With HSE06 on r2SCAN geometries, we obtain for N-doped Ge (Fd-3m, 8.1×10²⁰ cm⁻³, 1.85 at.% substitutional N) (non-SOC calculation, ordered array of neutral impurities, host at its undoped r2SCAN lattice constants, conduction band edge defined at L) (remark: not checked against measurements; its carriers are neither clearly free nor bound; the conduction band edge is ill-defined) a shift on doping of the lowest level into which the conduction band edge splits of -0.761 eV, a spectral weight of the lowest level into which the conduction band edge splits of 31 %, a shift on doping of the second-lowest level into which the conduction band edge splits of 0.222 eV and a spectral weight of the second-lowest level into which the conduction band edge splits of 66 %.
Calculations on gaseous Si(NEtMe)(OMe)2 (name: (ethylmethylamido)dimethoxosilicon) with ωB97M-V without VV10//ωB97X-D3(BJ) (remark: not checked against measurements) yield a mean static electronic polarizability of 16.5 Å³.
Calculations on the reaction N-H* + Hf(NMe2)4 → N-Hf(NMe2)3* + HNMe2 (first ligand exchange) on β-Si3N4(0001) terminated with 6.0 NH2 and 6.0 NH groups per nm² (A = 1.50 nm² per surface cell) with r2SCAN+rVV10 (remark: this method missed its lab check on barriers) yield an activation barrier (from the adsorbed state) of 0.75 eV, a transition-state energy (relative to the separated reactants) of -0.17 eV, a reverse barrier (from the adsorbed products) of 0.60 eV and an overall barrier (largest rise from any state to a later one, desorption included) of 0.75 eV.
Calculations on Hf0.5Zr0.5O2 (polar orthorhombic Pca2₁) doped with Ba on 6.25% of the cation sublattice and charge-balanced by vacancies on 3.12% of O sites (zero stress, single Hf15Zr15Ba2O62 SQS, homogeneous polarization switching via Pbcm, O ions crossing the cation planes) with r2SCAN+rVV10 (remark: not checked against measurements) yield a switching barrier of 125.4 meV per formula unit, an energy of the reversed state relative to the start, with the dopants left in place of 0.0 meV per formula unit and a spontaneous polarization (half the charge switched along c) of 60.0 μC/cm².
Calculations on Si-C bond breaking by NH2O⁻ in the water-solvated Si(OSiH3)3-CH3 cluster model of a low-permittivity organosilicate (associative pathway, 3 additional explicit waters, etchant concentration 1 mol/L) with LC-ωPBE-D3(BJ)/SMD//B3LYP-D4 (remark: this method missed its lab check; the change with temperature is unreliable; B3LYP-D4 and ωB97M-V disagree, so the saddle may be misplaced) yield a log10 of the Eyring rate per bond in s⁻¹ (80 °C, 1 mol/L of etchant) of -8.2.
Calculations on the gas-phase ion-pair formation e⁻ + NtBu → tBu⁻ + N⁺ + e⁻ (parent molecule: tert-butylnitrene) with PBE0-D3(BJ)//ωB97X-D3(BJ) (remark: not checked against measurements) yield a thermochemical threshold energy at 0 K of 18.04 eV.
Calculations on the reaction Ti(N(CH3)2)2(NH2)* → Ti(N(CH3)2)2(NH)* + H* on N/Ti-terminated TiN(100) with rev-vdW-DF2 yield a N-H distance in the transition state (breaking bond) of 1.37 Å, a magnitude of the transition state's imaginary frequency (rigid slab) of 1376 cm-1, a net Bader charge on the adsorbate in the transition state of 0.11 e and a zero-point correction to the forward barrier of -0.13 eV.
Calculations on an O vacancy in amorphous InGaZnO4 of low density (5.53 g/cm³) with DD-PBE0 (remark: a learned potential made the glass; not checked against measurements) yield a standard deviation over samples of the transition level (+2/0, between each charge's most stable site) of 0.12 eV.